ligand-exchange channel of the gas-phase WCl6 + SiH3N(CH3)2 reaction leading to W(N(CH3)2)Cl5 + SiH3Cl
functional: ωB97X-D3(BJ)
entropy of reaction at 298 K and 1 bar: 13.3 J/(mol K)
ZPE contribution to the enthalpy of reaction: 0.7 kJ/mol

the gas-phase protolysis ZrCl4 + H2O2 → Zr(OOH)Cl3 + HCl
functional: ωB97X-D3(BJ)
entropy of reaction at 298 K and 1 bar: -1.8 J/(mol K)
ZPE contribution to the enthalpy of reaction: -9.0 kJ/mol

gas-phase reaction of NbF5 with (CH3)3CNH2 to form Nb((CH3)3CNH)F4 by proton transfer and HF elimination
functional: ωB97X-D3(BJ)
entropy of reaction at 298 K and 1 bar: -18.8 J/(mol K)
ZPE contribution to the enthalpy of reaction: -9.0 kJ/mol

gas-phase reaction of TiBr4 with HN(CH3)2 to form Ti(N(CH3)2)Br3 by proton transfer and HBr elimination
functional: ωB97X-D3(BJ)
entropy of reaction at 298 K and 1 bar: -0.6 J/(mol K)
ZPE contribution to the enthalpy of reaction: -13.8 kJ/mol